Computed values

Within r2SCAN, Ca4SiGeO8 (space group F222) is found to have a reciprocal of the direction-averaged inverse hole effective mass of 1.786 m0 and a highest zone-center phonon frequency of the computed cell of 907.8 cm⁻¹.